DFT results

Q: What does HSE06 on r²SCAN+rVV10 geometries give for a free-standing (110) slab of polar orthorhombic (Pca21) ZrO₂ with 8 cation layers (polar axis [001], NH occupying surface O sites at a coverage of 3 per 37 Å² on each face) (remark: not checked against measurements; sensitive to the arrangement of H)?
A: The magnitude of the difference between its faces' vacuum levels is 0.53 eV and the change in ionisation energy from the bare film (from the bulk band edge, mean of both faces) is -0.29 eV.

Task: estimate the LDA on r²SCAN+rVV10 geometries result for a slab model of the tetragonal HfO₂ (101) surface (P42/nmc, free-standing, 5 cation layers) (Miller indices referred to a 3.6 × 3.6 × 5.2 Å cell, 1 HF adsorbed per 45 Å² surface cell on each side) (remark: not checked against measurements; sensitive to the arrangement of H).
Answer: magnitude of the difference between its faces' vacuum levels 0.00 eV

Task: estimate the r²SCAN on r²SCAN+rVV10 geometries result for a free-standing (001) film of 6 cation layers cut from non-polar orthorhombic (Pbcn) Hf0.5Zr0.5O2 (indexed on a 5.0 × 5.7 × 5.2 Å cell, Hf and Zr in alternate planes, with 1 H2O taken up on each face per 28 Å² cell) (remark: not checked against measurements; sensitive to the arrangement of H).
Answer: magnitude of the difference between its faces' vacuum levels 0.00 eV

Q: What does r²SCAN on r²SCAN+rVV10 geometries give for a free-standing (001)-oriented anatase TiO₂ film (I41/amd, 6 cation layers thick) (2×2 in-plane cell, uptake of 1 H₂O per face per 57 Å²) (remark: not checked against measurements; sensitive to the arrangement of H)?
A: The magnitude of the difference between its faces' vacuum levels is 0.00 eV.

Task: estimate the r²SCAN+rVV10 result for a free-standing rutile (P42/mnm) SnO₂(100) slab with 6 cation layers (2×1 supercell, 2 × (NH substituted for O) per 30 Å² cell on each surface) (remark: not checked against measurements; sensitive to the arrangement of H).
Answer: magnitude of the difference between its faces' vacuum levels 1.05 eV and change in ionisation energy from the bare film (from the bulk band edge, mean of both faces) -1.67 eV

Q: What does r²SCAN on r²SCAN+rVV10 geometries give for a wurtzite ZnO (112̄0) slab model (space group P63mc, 10 cation layers, no substrate) (double-sided HCl adsorption, 1 per side per 29 Å² cell) (remark: not checked against measurements; sensitive to the arrangement of H)?
A: The magnitude of the difference between its faces' vacuum levels is 0.00 eV.